Task: estimate the PBEsol ΔSCF on r2SCAN+rVV10 geometries result for a Hf atom (bonded to 4 I, and to N of the surface) of intact adsorbed HfI4 on bare TiN (100) substrate (coverage 0.86 per nm²) (remark: its lab check passed, but had no case like this; its calibration, in a metal, may not carry over; less sure for a transition metal in a compound).
Answer: hafnium 4f7/2 electron binding energy below the Fermi level after calibration against a single experimental peak 15.50 eV

Task: estimate the r2SCAN+rVV10 result for Hf0.5Zr0.5O2 (Pca2₁) doped with Ge at 6.25% of the cation sublattice ((001) film at -1% biaxial strain, one quasi-random Hf15Zr15Ge2O64 cell).
Answer: cell volume per cation 32.97 Å3, mean polar off-site displacement of the anion sublattice from fluorite 0.254 Å and σ_∥ (mean in-plane stress, tensile positive) -4.3 GPa

Q: What does rev-vdW-DF2//r2SCAN+rVV10 give for an inhibitor layer of butyl(dimethylamino)dimethylsilane (bound by SiMe2(nBu)(NMe2) → SiC8H20N* + ½ H2) on clean molybdenum (110) surface (1.54 nm² cell) (remark: r2SCAN+rVV10 missed its lab check on layers' densities and losses; its electronic state is in doubt)?
A: The coverage-dependent reaction energy per added molecule (2 to 2.6 molecules per nm²) is -0.33 eV.

Q: What does detailed balance with unit sticking on r2SCAN+rVV10//rev-vdW-DF2 give for AlH2Cp adsorbed on Al-terminated RuAl(100) (remark: the same calculation in rev-vdW-DF2 missed its lab check on binding energies)?
A: The lg(k_des/s⁻¹) at T = 200 °C is -9.7, the lg(k_des/s⁻¹) at T = 300 °C is -4.8 and the lg(k_des/s⁻¹) at T = 400 °C is -1.5.

Q: What does PBEsol on r2SCAN geometries give for Ti on Ta's site in amorphous Ta4N5 (mean over sites) (remark: not checked against measurements; a learned potential made the glass)?
A: The substitutional energy with respect to bulk titanium and bulk tantalum is -1.04 eV.

Q: What does DFT (PBEsol) give for niobium nitride (NbN) [Fm-3m, No. 225] (in tension along [110], other stresses relaxed) (remark: in r2SCAN the structure is unstable, or nearly so, even before it's strained)?
A: The true tensile stress at 7.5% strain is 14.4 GPa, the true tensile stress at 7.8% strain is 14.0 GPa, the true tensile stress at 8.1% strain is 13.5 GPa, the true tensile stress at 8.8% strain is 12.5 GPa and the true tensile stress at 10% strain is 12.4 GPa.

Task: estimate the RPBE ΔSCF on r2SCAN+rVV10 geometries result for an O atom (bonded to O, and to Ru of the surface; one of 2 alike) of intact adsorbed O3 on Ru(0001) surface with a monolayer of hydrogen adsorbed at fcc hollow sites (coverage 0.99 per nm²) (remark: at best metastable, as a reacted form is lower; a bond of the surface opens).
Answer: oxygen 1s electron binding energy below the Fermi level after calibration against a single experimental peak 530.44 eV

Task: estimate the a collision-limit estimate on ωB97M-V//PBE0-D3(BJ) with Lindemann falloff result for the gas-phase reaction Al(N(CH3)2)Cl2 → AlCl2 + N(CH3)2 (remark: not checked against measurements).
Answer: log k upper limit (base 10, k in s⁻¹) at 300 °C and 100 Pa N2 -16.2